DFT results

α-quartz SiO2 (P3221, no. 154), complex of Ge incorporated on the Si sublattice and the Cu interstitial, charge 0, spin 1/2, about C1 symmetry, nucleus: Ge with 4 O at 1.76 to 2.09 Å and 1 Cu at 2.33 Å, part of the defect, 2.33 Å from the atom with the most spin; PBEsol on HSE06 geometries (remark: this charge is never the stable one); ⁷³Ge NQCC (eQV_zz/h) 35.9 MHz; integrated spin magnetization in the atom's Voronoi volume 0.223 electrons
GaN, complex of Ge incorporated on the Ga sublattice and Mn incorporated on the Ga sublattice, charge +1, spin 2, about C1 symmetry, nucleus: Ge with 4 N at 1.85 to 1.89 Å, part of the defect, 3.24 Å from the atom with the most spin; r²SCAN on HSE06 geometries; ⁷³Ge NQCC (eQV_zz/h) 9.41 MHz; integrated spin magnetization in the atom's Voronoi volume 0.011 electrons
rutile GeO2 (P42/mnm), Hg on Ge's site, charge 0, spin 1, about D2h symmetry, nucleus: Ge with 6 O at 1.87 to 1.89 Å, 3.47 Å from the atom with the most spin, mean of 4 alike; HSE; ⁷³Ge NQCC (eQV_zz/h) 13.9 MHz; EFG asymmetry parameter η 0.06; integrated spin magnetization in the atom's Voronoi volume -0.001 electrons; l = 0 projected spin population in the atom's PAW sphere -0.001 electrons; p-projected spin magnetization within the atom's PAW sphere -0.001 electrons; atomic d spin population ρ_d (PAW sphere) 0.001 electrons
wurtzite AlN (P63mc), Ge on Al's site next to Hf on Al's site, charge -1, spin 1/2, about Cs symmetry, nucleus: Ge with 3 N at 1.99 to 2.00 Å and 1 Hf at 2.59 Å, part of the defect, 2.59 Å from the atom with the most spin; HSE; ⁷³Ge NQCC (eQV_zz/h) 62.9 MHz; EFG asymmetry parameter η 0.43; integrated spin magnetization in the atom's Voronoi volume 0.169 electrons; l = 0 projected spin population in the atom's PAW sphere -0.019 electrons; p-projected spin magnetization within the atom's PAW sphere 0.041 electrons; atomic d spin population ρ_d (PAW sphere) 0.021 electrons